trigonal Se3 Sn1 Sr2 (P-3m1, #164) / PET-OMat-S (machine-learned potential) (remark: without LO-TO splitting) / highest phonon wavenumber at q = 0 (without LO–TO splitting) 174 cm⁻¹